Computed values

Crystal & Symmetry & Method & Centre-to-centre layer separation in the crystal [Å] & Shortest distance between atoms in adjacent layers [Å] \\
\hline
BaSr3Pd2 & C2/m & r2SCAN+rVV10 & 7.74 & 4.34 \\
AgP10 & P-1 & r2SCAN+rVV10 & 9.81 & 3.19 \\
Ba6RhIn & No. 12 & r2SCAN+rVV10 & 6.45 & 4.24 \\
AuTa2Se6 & No. 12 & r2SCAN+rVV10 & 6.21 & 3.59 \\
ScTe5 & No. 63 & r2SCAN+rVV10 & 7.64 & 4.23 \\
Mn3In2F8 & No. 12 & r2SCAN+U+rVV10 & 6.59 & 3.34 \\
InCrS3 & No. 36 & r2SCAN+rVV10 & 8.92 & 3.64 \\
Sr3Au & No. 63 & r2SCAN+rVV10 & 7.13 & 4.36 \\
Ca2BN & No. 12 & r2SCAN+rVV10 & 6.40 & 4.04 \\
Ba8NiAu2 & No. 12 & r2SCAN+rVV10 & 7.81 & 4.51 \\
Ba4PdCu & No. 10 & r2SCAN+rVV10 & 7.27 & 4.60 \\
Rh2TeSeBr2 & No. 8 & r2SCAN+rVV10 & 5.91 & 3.62 \\